Q: What does rev-vdW-DF2 give for the band of the symmetric C-H stretch of CH3 bonded to Hf (one mode per cell) at the reacting site after the step O-H* + Hf(MeCp)2Me(OMe) → O-Hf(MeCp)2Me* + MeOH on α-cristobalite SiO2(101) with 4.9 single silanols per nm² (1.6 nm² cell) (remark: the product may have lower forms)?
A: The mean length of the stretching bonds is 1.105 Å.

Q: What does r²SCAN on r²SCAN+rVV10 geometries give for a surface Hf atom (bonded to 3 O, 4 F and H; 2.2 Å below the adsorbate-free surface's top heavy atom) beside intact adsorbed ZnEt2 on fluorinated ($\bar{1}$11) face of monoclinic-phase HfO$_2$ carrying 18.3 fluorine atoms per square nanometer (coverage 0.76 per nm²) (remark: the surface is metastable, as it has a lower form; a bond of the surface opens)?
A: The Bader charge of Hf (ground state) is 2.68 e.